We ran r²SCAN on triclinic CuIn2SeS3 (space group P1) and found that its Pugh ratio (K/G) is 3.05, its speed of sound (longitudinal) is 3.39 km/s, its shear-wave speed cs is 1.62 km/s, its Debye sound velocity vD is 1.82 km/s, its Debye temperature (ΘD) is 187 K and its lower limit of lattice thermal conductivity is 0.44 W/m-K.
We ran r²SCAN on orthorhombic CoRh4Pt5 (space group Pmmm) (remark: metallic, and in good metals electrons carry most of the heat) and found that its Pugh ratio (K/G) is 2.49, its speed of sound (longitudinal) is 4.81 km/s, its shear-wave speed cs is 2.46 km/s, its Debye sound velocity vD is 2.76 km/s, its Debye temperature (ΘD) is 338 K and its lower limit of lattice thermal conductivity is 0.92 W/m-K.
When cubic Cs3BiSe3 (space group P213) is calculated with r2SCAN+rVV10, the Pugh ratio (K/G) is 2.07, the speed of sound (longitudinal) is 2.05 km/s, the shear-wave speed cs is 1.11 km/s, the Debye sound velocity vD is 1.24 km/s, the Debye temperature (ΘD) is 106 K and the lower limit of lattice thermal conductivity is 0.20 W/m-K.
When MgCu4Si2 (space group R-3m) is calculated with r²SCAN (remark: metallic, and in good metals electrons carry most of the heat), the Pugh ratio (K/G) is 2.73, the speed of sound (longitudinal) is 5.15 km/s, the shear-wave speed cs is 2.56 km/s, the Debye sound velocity vD is 2.87 km/s, the Debye temperature (ΘD) is 356 K and the lower limit of lattice thermal conductivity is 0.99 W/m-K.
We ran r2SCAN+rVV10 on AgAsP2Se6 (space group R-3) and found that its Pugh ratio (K/G) is 2.61, its speed of sound (longitudinal) is 2.84 km/s, its shear-wave speed cs is 1.43 km/s, its Debye sound velocity vD is 1.61 km/s, its Debye temperature (ΘD) is 165 K and its lower limit of lattice thermal conductivity is 0.38 W/m-K.
When tetragonal La2CoPt3Ge4 (space group P-4m2) is calculated with r²SCAN (remark: metallic, and in good metals electrons carry most of the heat), the Pugh ratio (K/G) is 2.53, the speed of sound (longitudinal) is 4.31 km/s, the shear-wave speed cs is 2.19 km/s, the Debye sound velocity vD is 2.46 km/s, the Debye temperature (ΘD) is 274 K and the lower limit of lattice thermal conductivity is 0.68 W/m-K.
When tetragonal TiNbPd2 (space group P4/mmm) is calculated with r²SCAN (remark: metallic, and in good metals electrons carry most of the heat), the Pugh ratio (K/G) is 2.74, the speed of sound (longitudinal) is 5.45 km/s, the shear-wave speed cs is 2.70 km/s, the Debye sound velocity vD is 3.03 km/s, the Debye temperature (ΘD) is 360 K and the lower limit of lattice thermal conductivity is 0.96 W/m-K.
When monoclinic ScVO2(SeO3)2 (space group P21/c) is calculated with r²SCAN, the Pugh ratio (K/G) is 1.53, the speed of sound (longitudinal) is 4.67 km/s, the shear-wave speed cs is 2.76 km/s, the Debye sound velocity vD is 3.06 km/s, the Debye temperature (ΘD) is 372 K and the lower limit of lattice thermal conductivity is 0.95 W/m-K.
We ran r²SCAN on orthorhombic SmCoSi2 (space group Cmcm) (remark: metallic, and in good metals electrons carry most of the heat) and found that its Pugh ratio (K/G) is 1.92, its speed of sound (longitudinal) is 5.77 km/s, its shear-wave speed cs is 3.20 km/s, its Debye sound velocity vD is 3.56 km/s, its Debye temperature (ΘD) is 415 K and its lower limit of lattice thermal conductivity is 1.0 W/m-K.
We ran r²SCAN on triclinic La2Te4SO14 (space group P-1) and found that its Pugh ratio (K/G) is 2.21, its speed of sound (longitudinal) is 3.59 km/s, its shear-wave speed cs is 1.91 km/s, its Debye sound velocity vD is 2.13 km/s, its Debye temperature (ΘD) is 253 K and its lower limit of lattice thermal conductivity is 0.66 W/m-K.
When monoclinic SbAsP2 (space group Cm) is calculated with r2SCAN+rVV10, the Pugh ratio (K/G) is 1.48, the speed of sound (longitudinal) is 3.55 km/s, the shear-wave speed cs is 2.11 km/s, the Debye sound velocity vD is 2.34 km/s, the Debye temperature (ΘD) is 244 K and the lower limit of lattice thermal conductivity is 0.53 W/m-K.
When orthorhombic AuScSnS3 (space group Cmcm) is calculated with r²SCAN, the Pugh ratio (K/G) is 1.95, the speed of sound (longitudinal) is 4.05 km/s, the shear-wave speed cs is 2.24 km/s, the Debye sound velocity vD is 2.49 km/s, the Debye temperature (ΘD) is 263 K and the lower limit of lattice thermal conductivity is 0.60 W/m-K.
When cubic BaSrInSbO6 (space group F-43m) is calculated with r²SCAN, the Pugh ratio (K/G) is 1.74, the speed of sound (longitudinal) is 6.36 km/s, the shear-wave speed cs is 3.63 km/s, the Debye sound velocity vD is 4.03 km/s, the Debye temperature (ΘD) is 499 K and the lower limit of lattice thermal conductivity is 1.3 W/m-K.
When monoclinic dicalcium silicate (space group P21/m) is calculated with r²SCAN, the Pugh ratio (K/G) is 2.57, the speed of sound (longitudinal) is 7.26 km/s, the shear-wave speed cs is 3.67 km/s, the Debye sound velocity vD is 4.12 km/s, the Debye temperature (ΘD) is 520 K and the lower limit of lattice thermal conductivity is 1.5 W/m-K.
When tetragonal CaCoPtGe2 (space group I-4m2) is calculated with r²SCAN (remark: metallic, and in good metals electrons carry most of the heat), the Pugh ratio (K/G) is 1.98, the speed of sound (longitudinal) is 4.50 km/s, the shear-wave speed cs is 2.48 km/s, the Debye sound velocity vD is 2.76 km/s, the Debye temperature (ΘD) is 315 K and the lower limit of lattice thermal conductivity is 0.78 W/m-K.
When calcite-type nickel carbonate is calculated with r2SCAN+U, the Pugh ratio (K/G) is 1.88, the speed of sound (longitudinal) is 7.54 km/s, the shear-wave speed cs is 4.20 km/s, the Debye sound velocity vD is 4.68 km/s, the Debye temperature (ΘD) is 670 K and the lower limit of lattice thermal conductivity is 2.0 W/m-K.
We ran r2SCAN+U on rhombohedral SrBi2FeO6 (space group R3) and found that its Pugh ratio (K/G) is 3.89, its speed of sound (longitudinal) is 4.53 km/s, its shear-wave speed cs is 1.98 km/s, its Debye sound velocity vD is 2.24 km/s, its Debye temperature (ΘD) is 272 K and its lower limit of lattice thermal conductivity is 0.79 W/m-K.
We ran r²SCAN on tetragonal La4PdPt (space group P4/mcc) (remark: metallic, and in good metals electrons carry most of the heat) and found that its Pugh ratio (K/G) is 4.40, its speed of sound (longitudinal) is 2.88 km/s, its shear-wave speed cs is 1.20 km/s, its Debye sound velocity vD is 1.36 km/s, its Debye temperature (ΘD) is 131 K and its lower limit of lattice thermal conductivity is 0.31 W/m-K.
We ran r²SCAN on monoclinic Sr4Rh3C5 (space group C2/m) (remark: metallic, and in good metals electrons carry most of the heat) and found that its Pugh ratio (K/G) is 2.75, its speed of sound (longitudinal) is 4.67 km/s, its shear-wave speed cs is 2.31 km/s, its Debye sound velocity vD is 2.60 km/s, its Debye temperature (ΘD) is 290 K and its lower limit of lattice thermal conductivity is 0.73 W/m-K.
When KMgH9C2O10 (space group P-1) is calculated with r²SCAN, the Pugh ratio (K/G) is 1.99, the speed of sound (longitudinal) is 5.50 km/s, the shear-wave speed cs is 3.02 km/s, the Debye sound velocity vD is 3.36 km/s, the Debye temperature (ΘD) is 480 K and the lower limit of lattice thermal conductivity is 1.5 W/m-K.
When hexagonal Ba4CaAl5Sn (space group P-6m2) is calculated with r²SCAN (remark: metallic, and in good metals electrons carry most of the heat), the Pugh ratio (K/G) is 1.42, the speed of sound (longitudinal) is 4.00 km/s, the shear-wave speed cs is 2.41 km/s, the Debye sound velocity vD is 2.67 km/s, the Debye temperature (ΘD) is 254 K and the lower limit of lattice thermal conductivity is 0.50 W/m-K.
When Mn3Al10 (space group P63/mmc) is calculated with r²SCAN (remark: metallic, and in good metals electrons carry most of the heat), the Pugh ratio (K/G) is 1.43, the speed of sound (longitudinal) is 7.27 km/s, the shear-wave speed cs is 4.37 km/s, the Debye sound velocity vD is 4.83 km/s, the Debye temperature (ΘD) is 586 K and the lower limit of lattice thermal conductivity is 1.5 W/m-K.
When La6BiS4 (space group Cmcm) is calculated with r2SCAN+rVV10 (remark: metallic, and in good metals electrons carry most of the heat), the Pugh ratio (K/G) is 2.33, the speed of sound (longitudinal) is 4.22 km/s, the shear-wave speed cs is 2.20 km/s, the Debye sound velocity vD is 2.46 km/s, the Debye temperature (ΘD) is 241 K and the lower limit of lattice thermal conductivity is 0.52 W/m-K.
When tetragonal Co2PtSi2 (space group P4/mbm) is calculated with r²SCAN (remark: metallic, and in good metals electrons carry most of the heat), the Pugh ratio (K/G) is 2.62, the speed of sound (longitudinal) is 5.82 km/s, the shear-wave speed cs is 2.93 km/s, the Debye sound velocity vD is 3.29 km/s, the Debye temperature (ΘD) is 432 K and the lower limit of lattice thermal conductivity is 1.3 W/m-K.